Simulation summary

PBE+D3(BJ) predicts that Hf₄PtS₈Se₂ (space group No. 8) has a cell parameter a of 21.30 Å, a length of lattice vector b of 3.619 Å, a lattice parameter c of 8.669 Å, a crystal density of 6.790 g/cm³, a mean distance to the closest neighbouring atom of 2.511 Å and a conventional-cell β of 104.4 °.